[r²SCAN] Bi3Cr2O12Sc (C2/c, No. 15): stiffness coefficient c11 = 154 GPa, stiffness coefficient c12 = 55.3 GPa, stiffness coefficient c13 = 54.0 GPa, stiffness coefficient c22 = 97.1 GPa, stiffness coefficient c23 = 43.5 GPa, stiffness coefficient c33 = 116 GPa
[r²SCAN] Al8Sc3Zr (R3m, No. 160): number of 3d electrons per scandium atom in filled states = 1.9, Sc 3d-band center vs. EF (occupied states) = -1.45 eV, number of 4d electrons per zirconium atom in filled states = 3.2, Zr 4d-band center vs. EF (occupied states) = -1.61 eV, number of 3p electrons per aluminum atom in filled states = 2.4, Al 3p-band center vs. EF (occupied states) = -3.47 eV
[r²SCAN] NiPt2 (Immm, No. 71): Ni 3d projected DOS at the Fermi level (states/eV per Ni atom) = 1.25, Pt 5d projected DOS at the Fermi level (states/eV per Pt atom) = 0.81
[r²SCAN+rVV10] C16H18NO3P (P-1, No. 2): energy separation between the two highest valence bands = 0.01 eV
[r²SCAN] La6Mg5Y (Cmmm, No. 65): stiffness coefficient c11 = 69.2 GPa, stiffness coefficient c12 = 3.6 GPa, stiffness coefficient c13 = 28.6 GPa, stiffness coefficient c22 = 68.9 GPa, stiffness coefficient c23 = 28.1 GPa, stiffness coefficient c33 = 42.4 GPa
[r²SCAN] Ag3AlGa (Cmcm, No. 63): ωp = 6.26 eV, rms Fermi velocity ⟨v_F²⟩^(1/2) = 10.2 ×10⁵ m/s, figure of merit ρ0λ = 13.8 ×10⁻¹⁶ Ω m², ωp,min = 5.31 eV, largest intraband plasma frequency = 6.83 eV, ρλ product along the best axis = 12.2 ×10⁻¹⁶ Ω m²
[r²SCAN] AsP2Y3 (I4/mmm, No. 139): nearest-neighbour bond length d(Y–P) = 2.83 Å, nearest-neighbour bond length d(Y–As) = 2.87 Å
[r²SCAN] B14Ba4O31Pb2Zn4 (P1, No. 1): number of 3d electrons per zinc atom in filled states = 9.9, centre of gravity of the occupied Zn 3d states with respect to the top of the valence band = -4.13 eV, number of 2p electrons per boron atom in filled states = 1.1, centre of gravity of the occupied B 2p states with respect to the top of the valence band = -5.23 eV, number of 2p electrons per oxygen atom in filled states = 5.0, centre of gravity of the occupied O 2p states with respect to the top of the valence band = -3.17 eV